When MgHgZn2Te4 (P-4m2) is calculated with HSE, the E_form is -0.6 eV/atom. We ran r²SCAN on Rb2In2As2O (C2/m) and found that its E_form is -0.9 eV/atom. We ran GGA-PBEsol on Ag2GaAlO4 (Pnnm) and found that its E_form is -1.7 eV/atom. When Pd10MgZn (C2/m) is calculated with GGA-PBEsol, the E_form is -0.3 eV/atom. We ran PET-MAD-S 1.6 (machine-learned potential) on TiRu2P2 (I4/mmm) and found that its E_form is -0.8 eV/atom. We ran SCAN+rVV10 on TaNbWMo (P4mm) and found that its E_form is -0.1 eV/atom. We ran rev-vdW-DF2 on Hf3Co4Zn (R-3m) (remark: doubtful: it includes the strain energy of another functional's geometry) and found that its E_form is -0.4 eV/atom. When Cs2Be2Br3Cl3 (P1) is calculated with optPBE-vdW, the E_form is -1.8 eV/atom. When VNO5 (P4/nmm) is calculated with BEEF-vdW, the E_form is -0.9 eV/atom. When Mo2CSi (Imm2) is calculated with GGA-PBEsol, the E_form is 0.0 eV/atom. When K3Ag3P2 (R-3m) is calculated with r²SCAN, the E_form is -0.4 eV/atom. When CaTeO4 (P2/c) is calculated with r²SCAN, the E_form is -1.9 eV/atom. When Sb3AsN4O4 (P1) is calculated with HSE, the E_form is 0.0 eV/atom. When TlSnGaF6 (P3) is calculated with PET-MAD-S 1.6 (machine-learned potential), the E_form is -2.5 eV/atom. We ran HSE on ScTaO4 (I4_1md) and found that its E_form is -3.4 eV/atom. We ran GGA-PBEsol on InAl4SbP4 (Cm) and found that its E_form is -0.4 eV/atom. We ran GGA-PBEsol on BaPt3Ag2 (P6/mmm) and found that its E_form is -0.4 eV/atom. We ran HSE on Y3CuAl3Sn2 (P-62m) and found that its E_form is -0.6 eV/atom. We ran HSE on Rb2InBiBr5Cl (P1) and found that its E_form is -1.3 eV/atom. We ran GGA-PBEsol on Ba2ScSbO6 (Fm-3m) and found that its E_form is -2.8 eV/atom. We ran LDA on Na4SrAs2 (R-3m) and found that its E_form is -0.7 eV/atom. When InGa2Al2P5 (Imm2) is calculated with r2SCAN+D3(BJ)-ATM, the E_form is -0.6 eV/atom. We ran LDA on TiCdGa2 (P4/mmm) and found that its E_form is -0.3 eV/atom. When AgTaWMo (Cmm2) is calculated with SG4, the E_form is 0.2 eV/atom.